First-principles data

Crystal, Space group, Case, Theory, Result
TiC, Fm-3m, "vacancy-mediated migration of Bi, on C's site, paired with a vacancy of C", r2SCAN meta-GGA, q_Bader(Bi) at the transition state -0.64 e; Bi magnetic moment at the saddle point 0 Bohr magnetons; transition-state relaxation volume 29.2 Å3; nearest bismuth-titanium distance at the transition state 2.44 Å; nearest bismuth-carbon distance at the transition state 3.02 Å
Mo2C, Pbcn, Bi at the C position, r2SCAN meta-GGA, net Bader charge of bismuth -0.26 e; magnetic moment on the Bi atom 0 Bohr magnetons; defect relaxation volume 21.7 Å3; d_min(Bi-Mo) 2.52 Å; d_min(Bi-C) 2.81 Å
W2C, P-31m, Bi at the W position, r2SCAN meta-GGA, net Bader charge of bismuth 0.56 e; magnetic moment on the Bi atom 0 Bohr magnetons; defect relaxation volume 11.0 Å3; d_min(Bi-C) 2.33 Å; d_min(Bi-W) 2.89 Å